Simulation summary

DFT-r2SCAN predicts that triclinic CdInAlSe3Te (P1, no. 1) has a length of lattice vector a of 5.887 Å, a cell parameter along the b axis of 5.966 Å, a unit-cell parameter c of 7.098 Å, a volumetric mass density of 5.014 g cm⁻³ and a mean nearest-neighbour (NN) spacing of 2.506 Å. DFT-PBEsol predicts that HfIrCu2 (P4/mmm) (on the lattice of HfIrRh2) has a ρph(300 K) in the ab plane of 22.39 μΩ cm, a ρph(300 K) along c of 57.17 μΩ cm, an electron-phonon coupling parameter of 0.467 and a conduction-electron mean free path at 300 K of 4.338 nm. B1WC predicts that monoclinic In2SbGaAlAs5 (Cm, no. 8) (+3% uniaxial strain parallel to [001]) has a calculated direct gap Eg,dir of 1.201 eV. DFT-HSE06 predicts that SnHg3SeTe3 (R3m) has a calculated Eg of 0.00 eV. DFT (LDA) gives orthorhombic CaVO3 (Cmcm, no. 63) a mean atomic volume of 16.1 A^3/atom. DFT-r2SCAN predicts that BaPbHf2O6 (Imm2) has an average electron effective mass of 0.42 m₀. DFT-PBEsol predicts that tetragonal Zr2TiPt (P4/mmm, no. 123) (using the Zr2TiNi cell parameters) (remark: without LO-TO splitting) has a top zone-centre optical mode of 278 cm⁻¹. PET-OMAD-S (machine-learned potential) predicts that tetragonal WAgGa2 (P4/mmm, no. 123) (remark: doubtful: the cell is unstable against strain in DFT) has a C11 of 225.6 GPa, a C12 of 74.77 GPa, a C13 of 129.5 GPa, a C33 of 257.5 GPa and a C44 of 70.41 GPa. DFT-r2SCAN predicts that rhombohedral Cs3Na3As2 (R-3m, no. 166) has a mean atomic volume of 40.8 A^3/atom. HISS gives monoclinic tellurium(IV) oxide (C2, no. 5) ((100) biaxial strain, ε∥ = +3%, ε⊥ = 0) a calculated Eg of 5.02 eV. In the lab, unstrained TeO2 (amorphous) shows an optical gap of 3.79 eV (UV optical absorption). evGW@r²SCAN predicts that monoclinic Ca2Sn3PbTe6 (C2, no. 5) has a calculated Eg of 1.00 eV. DFT-HSE06 predicts that monoclinic Cs2CaCd2Te4 (C2/m, no. 12) has a calculated direct gap Eg,dir of 2.356 eV and a hole eff. mass (directional harmonic avg.) of 0.568 m₀. HSE12 gives ZnTaVO6 (P1) (+3% biaxial strain in the (001) plane) a calculated Eg of 4.52 eV. DFT-PBEsol predicts that hexagonal Zr2InN (P63/mmc, no. 194) ((0001) plane strained biaxially by +1.5%) (remark: without LO-TO splitting) has a top zone-centre optical mode of 511 cm⁻¹. AM05 gives cubic MgHfAu2 (Fm-3m, no. 225) (using the MgHfPd2 cell parameters) an electronic density of states near the Fermi level (within about 0.2 eV) of 0.450 states/eV per atom and a Fermi-surface average of vF of 6.733 10⁵ m/s. DFT-r2SCAN predicts that rhombohedral LaNiCuGa (R3m, no. 160) (uniaxial ε_[1-100] = +3%, ε⊥ = 0) has a lowest zone-centre optic mode frequency (negative when imaginary) of 78.45 cm⁻¹. DFT-r2SCAN predicts that In4LiI5 (R-3m) has an average electron effective mass of 0.38 m₀. DFT-PBEsol predicts that trigonal V3TiC2Ge2 (P3m1, no. 156) has an incompressibility of 193 GPa. r²SCAN+rVV10 predicts that monoclinic MnRuP4 (P2/m, no. 10) has a magnetic moment per atom of 0.17 Bohr magnetons per atom. DFT-r2SCAN predicts that trigonal HfZr2NbN4 (P3m1, no. 156) has a volumetric mass density of 9.148 g cm⁻³, a mean nearest-neighbour (NN) spacing of 2.244 Å, a length of lattice vector a of 3.116 Å, a unit-cell parameter c of 11.01 Å and a Nb-site bond length averaged over the 6 nearest neighbours of 2.232 Å. r²SCAN+D3(BJ) predicts that orthorhombic Zr2Ti2Pd3PtSi4 (Fmm2, no. 42) has an average electron effective mass of 0.97 m₀. DD-r²SCANH+SOC gives BaSnF6 (Fm-3m) (-0.8% biaxial strain in the (001) plane) (remark: doubtful: the k-points may have missed a band edge, or a crossing of bands) a calculated Eg of 12.72 eV. HLE17 gives monoclinic K2ScSbTe3S (Pm, no. 6) a calculated Eg of 1.65 eV. DFT-HSE06 gives orthorhombic Hf3VN4 (Pmmm, no. 47) a magnetic moment per atom of 0.26 Bohr magnetons per atom.